First-principles data

## Pd(100) with one Pd atom 1.9 Å below the surface replaced by W
BEEF-vdW on rescaled rev-vdW-DF2 geometries results
remark: the same calculation in rev-vdW-DF2 missed its lab check on pure metals
W_Pd defect formation energy with chemical potentials from solid W and solid Pd: -1.32 eV
E_seg (vs. equivalent site 3.9 Å deep, negative when this site is preferred): -0.10 eV

## Al in place of one Si atom 0.5 Å below the Si-terminated tetragonal MoSi2(112) surface
RPBE on rescaled rev-vdW-DF2 geometries results
remark: the same calculation in rev-vdW-DF2 missed its lab check on pure metals
Al_Si defect formation energy with chemical potentials from solid Al and solid Si: 0.01 eV
E_seg (vs. equivalent site 4.4 Å deep, negative when this site is preferred): -0.17 eV

## iodine replacing one silicon atom in the topmost atomic plane of the cobalt/silicon-terminated (110) surface of CoSi2, relaxed I position: off-site
BEEF-vdW on rescaled rev-vdW-DF2 geometries results
remark: the same calculation in rev-vdW-DF2 missed its lab check on pure metals
E_sub (I from HI(g) − ½H2(g), Si to Si(s)): -0.40 eV
E_seg (vs. equivalent site 3.8 Å deep, negative when this site is preferred): -4.07 eV

## substitutional Rh on the Ta site in amorphous TaN, arithmetic mean over sites
RPBE on r2SCAN geometries results
remark: not checked against measurements; a learned potential made the glass
energy of substitution with Rh and Ta chemical potentials taken from the bulk elements: 1.83 eV

## Si-terminated PtSi(011) surface with one Si atom at 3.1 Å depth replaced by P, lattice parameters b < a < c
BEEF-vdW on rescaled rev-vdW-DF2 geometries results
remark: the same calculation in rev-vdW-DF2 missed its lab check on pure metals
E_subst for P replacing Si, with μ(P) = E(PH3, gas) − (3/2)E(H2, gas) and μ(Si) = E(solid Si) per atom: 0.89 eV
E_seg (vs. equivalent site 5.1 Å deep, negative when this site is preferred): 0.12 eV

## Al in place of one Ir atom 3.8 Å below the Ir(100) surface
RPBE on rescaled rev-vdW-DF2 geometries results
remark: the same calculation in rev-vdW-DF2 missed its lab check on pure metals; the real surface reconstructs, unlike this one
Al_Ir defect formation energy with chemical potentials from solid Al and solid Ir: -1.31 eV

## Cu(100) with one Cu atom 1.8 Å below the surface replaced by Hf
RPBE on rescaled rev-vdW-DF2 geometries results
remark: the same calculation in rev-vdW-DF2 missed its lab check on pure metals
Hf_Cu defect formation energy with chemical potentials from solid Hf and solid Cu: 0.03 eV
E_seg (vs. equivalent site 5.4 Å deep, negative when this site is preferred): -0.11 eV

## substitutional Cl at a lattice site 0.7 Å below the stepped Mo(321) surface, relaxed Cl position: off-site
BEEF-vdW on rescaled rev-vdW-DF2 geometries results
remark: the same calculation in rev-vdW-DF2 missed its lab check on pure metals; run without spin, though it may be magnetic; metastable, as the impurity lies lower away from the site
E_sub (Cl from HCl(g) − ½H2(g), Mo to Mo(s)): -0.65 eV
E_seg (vs. equivalent site 4.0 Å deep, negative when this site is preferred): -4.69 eV